{"compound": "trigonal Y3TaC2H4", "space_group": "P-3m1, trigonal", "method": "PET-OMAD, Reuss's bound at 300 K (on a structure that the potential relaxed and DFT didn't)", "MLIP-predicted bulk modulus (Reuss average) at room temperature [GPa]": 117}
{"compound": "rhombohedral ordered GaSe0.75S0.25", "space_group": "R3m, rhombohedral", "method": "r²SCAN+rVV10", "conduction-band density of states effective mass [mₑ]": 0.18, "lightest principal electron mass [mₑ]": 0.17, "effective electron mass mn* in the direction of largest mass [mₑ]": 0.23, "CB to CB+1 separation ΔE at the CBM k-point [eV]": 0.84, "density of states effective mass of holes mdh [mₑ]": 0.81, "smallest principal effective mass of holes [mₑ]": 0.16}
{"compound": "cubic CaHF (calcium hydride fluoride)", "space_group": "F-43m, cubic", "method": "DFT-r2SCAN", "ΔEf [eV/atom]": -2.44}
{"compound": "Zr4RuP", "space_group": "P4/mcc", "method": "DFT-r2SCAN", "cell volume per atom [Å³/atom]": 19.5}
{"compound": "hexagonal GaCuMg", "space_group": "P6_3/mmc, hexagonal", "method": "DFT-PBEsol", "ΔEf [eV/atom]": -0.17}
{"compound": "tetragonal NH4AgCl4", "space_group": "P-4, tetragonal", "method": "vdW-DF-cx", "mass per unit volume [g/cm³]": 2.38}
{"compound": "2H-NbLiS2", "system": "carriers: electrons", "method": "full matrix elements in PBEsol, on HSE06's bands", "μn computed using full matrix elements [cm²/Vs]": 140}
{"compound": "tetragonal PtNiGe", "space_group": "P4/nmm, tetragonal", "method": "DFT-r2SCAN", "cell volume per atom [Å³/atom]": 13.6}
{"compound": "tetragonal Pt3CaAs", "space_group": "I4mm, tetragonal", "method": "r²SCAN with the coupling to phonons", "γ (r2SCAN) [mJ/(mol K²)]": 9.71}
{"compound": "cubic InPdCa2", "space_group": "Fm-3m, cubic", "method": "DFT-r2SCAN", "hyperbolic window width ΔE [eV]": 0.00, "CIE 1976 a,b chroma": 25, "CIE L*": 69, "colour coordinate a*": 23, "colour coordinate b*": 9, "lowest plasma energy Ep over electric-field directions [eV]": 6.13}
{"compound": "Ge2Sb2Te5", "space_group": "P3m1", "method": "r²SCAN+D4", "conduction-band density of states effective mass [mₑ]": 1.56, "minimum energy separation to the next conduction band for states near the CBM [eV]": 0.00, "lightest principal electron mass [mₑ]": 0.17, "effective electron mass mn* in the direction of largest mass [mₑ]": 1.01, "CB to CB+1 separation ΔE at the CBM k-point [eV]": 0.32, "density of states effective mass of holes mdh [mₑ]": 0.24}
{"compound": "tetragonal ordered BiOI0.5Cl0.5", "space_group": "P4mm, tetragonal", "method": "DFT-HSE06", "calculated smallest direct gap [eV]": 2.87}
{"compound": "Rb3TaO4", "space_group": "P-1", "method": "r²SCAN+rVV10", "remark": "without LO-TO splitting", "top zone-centre optical mode [cm-1]": 851}
{"compound": "orthorhombic Cu3LiO2", "space_group": "Ibam, orthorhombic", "method": "DFT-HSE06", "calculated electronic band gap [eV]": 2.01}
{"compound": "orthorhombic CdAg2TeI2", "space_group": "Pmn2_1, orthorhombic", "method": "r²SCAN+rVV10", "cell volume per atom [Å³/atom]": 34.6}
{"compound": "tetragonal SrLi2GeS4", "space_group": "I-42m, tetragonal", "measured": "band gap 3.75 eV (tetragonal)", "method": "DFT-HSE06", "calculated smallest direct gap [eV]": 3.24}